Compound & Symmetry & System & Theory & 4ph share of the total scattering rate of heat-carrying phonons in a PBEsol phonon BTE calculation at 300 K [%] & Phonon mean free path at 50% cumulative lattice thermal conductivity at 300 K (BTE, PBEsol) [nm] \\
\hline
Nb$_{3}$Ni$_{3}$C & Fd$\bar{3}$m & temperature: 300 & GGA-PBEsol & 16.0 & 21.6 \\